| Compound | Symmetry | Functional | Average distance d_avg from V to the 8 nearest atoms [Å] |
|---|---|---|---|
| Mo1 V9 | C2/m, no. 12 | DFT (r2SCAN) | 2.595 |
| NbV2Ru6Zn3 | Immm | DFT (r2SCAN) | 2.585 |
| Nb1 Ru1 V4 | Amm2, no. 38 | DFT (r2SCAN) | 2.627 |
| Nb5 Pd1 V3 | Imm2, no. 44 | DFT (r2SCAN) | 2.723 |